Simulation summary

formula & symmetry & method & result & experiment \\
\hline
MgZnS2 & Cm & PBEsol & density 3.061 g/cm³; mean distance to the nearest neighbour 2.352 Å; lattice constant a 6.760 Å; lattice constant b 11.71 Å; lattice constant c 6.324 Å; β of the conventional cell 90.00 ° & - \\
Hf3SiO8 & R-3 & PBE & density 9.008 g/cm³; mean distance to the nearest neighbour 1.921 Å; mean distance from Hf to its 6 nearest neighbours 2.141 Å & - \\
CoCu3 & Pm-3m & PBEsol & density 9.248 g/cm³; mean distance to the nearest neighbour 2.512 Å; lattice constant a 3.552 Å; mean distance from Cu to its 12 nearest neighbours 2.512 Å; mean distance from Co to its 12 nearest neighbours 2.512 Å & - \\
ZrSnGeSi3N8 & Pm & PBE & density 4.448 g/cm³; mean distance to the nearest neighbour 1.823 Å; lattice constant a 7.971 Å; lattice constant b 3.116 Å; lattice constant c 8.000 Å; β of the conventional cell 115.9 ° & - \\
Na3LiCl4 & Pm-3m & r2SCAN & density 2.189 g/cm³; mean distance to the nearest neighbour 2.743 Å; lattice constant a 5.486 Å; mean distance from Na to its 6 nearest neighbours 2.743 Å; mean distance from Li to its 6 nearest neighbours 2.743 Å & - \\
Al6GaBP8 & F-43m & PBEsol & density 2.650 g/cm³; mean distance to the nearest neighbour 2.251 Å; lattice constant a 10.71 Å; mean distance from Ga to its 4 nearest neighbours 2.318 Å; mean distance from B to its 4 nearest neighbours 2.096 Å & - \\
Na2SeO3 & P321 & PBEsol & density 3.382 g/cm³; mean distance to the nearest neighbour 1.939 Å; lattice constant a 5.576 Å; lattice constant c 6.306 Å; mean distance from Se to its 3 nearest neighbours 1.705 Å & Na2SeO3 (monoclinic, P21/c): density 3.4 g/cm³ \\
BaCuO3 & P63/mmc & PBEsol & density 6.164 g/cm³; mean distance to the nearest neighbour 2.111 Å; lattice constant a 5.633 Å; lattice constant c 4.879 Å; mean distance from Cu to its 6 nearest neighbours 1.934 Å & - \\
Ge2SbGaTe2Se3 & P3m1 & rVV10 & density 5.691 g/cm³; mean distance to the nearest neighbour 2.846 Å; lattice constant a 4.130 Å; lattice constant c 16.37 Å; mean distance from Te to its 3 nearest neighbours 2.876 Å; mean distance from Se to its 3 nearest neighbours 2.852 Å & - \\
SiGe2N4 & I-42d & PBEsol & density 5.080 g/cm³; mean distance to the nearest neighbour 1.773 Å; lattice constant a 6.735 Å; lattice constant c 6.611 Å; mean distance from Ge to its 4 nearest neighbours 1.850 Å; mean distance from Si to its 4 nearest neighbours 1.743 Å & - \\
In4Ga2AsP2Sb3 & P1 & PBEsol & density 5.419 g/cm³; mean distance to the nearest neighbour 2.520 Å; lattice constant a 6.082 Å; lattice constant b 6.117 Å; lattice constant c 9.565 Å; mean distance from P to its 4 nearest neighbours 2.503 Å & - \\
S & P3221 & PBE+D3(BJ) & density 2.282 g/cm³; mean distance to the nearest neighbour 2.087 Å; lattice constant c 4.433 Å; mean distance from S to its 2 nearest neighbours 2.087 Å & S (octahedral (orthorhombic), Fddd): density 2.07 g/cm³ (273 K) \\
Mo3Ru & Fm-3m & PBE & density 10.50 g/cm³; mean distance to the nearest neighbour 2.713 Å; lattice constant a 6.266 Å; mean distance from Mo to its 8 nearest neighbours 2.713 Å; mean distance from Ru to its 8 nearest neighbours 2.713 Å & - \\
CdZnMoWO8 & P2 & PBEsol & density 6.922 g/cm³; mean distance to the nearest neighbour 1.885 Å; lattice constant a 4.840 Å; lattice constant b 5.825 Å; lattice constant c 4.983 Å; β of the conventional cell 90.75 ° & - \\
Hf2ZrTaSi8 & C222 & PBE & density 7.449 g/cm³; mean distance to the nearest neighbour 2.611 Å; lattice constant a 8.559 Å; lattice constant b 8.860 Å; lattice constant c 5.020 Å; mean distance from Zr to its 14 nearest neighbours 2.965 Å & - \\
Mg3S2Te & P31m & PBEsol & density 2.852 g/cm³; mean distance to the nearest neighbour 2.494 Å; lattice constant a 7.274 Å; lattice constant c 6.726 Å; mean distance from Te to its 4 nearest neighbours 2.745 Å & - \\